Calculated properties

In experiments on MnF3 (monoclinic, C2/c), the ordered moment is 4 μB (for Mn, 4.2 K). DFT-HSE06 predicts that monoclinic MnF3 in C2/c (spins up-up-down-down) has a max. atomic spin moment ms of 3.756 Bohr magnetons. PET-OMAD-S+D3(BJ) (machine-learned potential) gives monoclinic C7H5Bi in Pc a heat of formation of 0.42 eV per atom. HSEsol gives monoclinic CdHg3Ge2Si2P8 in C2 (on the lattice of CdHg3Sn2Si2P8) a calculated bandgap of 0.00 eV. SOGGA gives hexagonal Mo4InAlC2 in P-6m2 an atomic volume of 13.6 Å3/atom.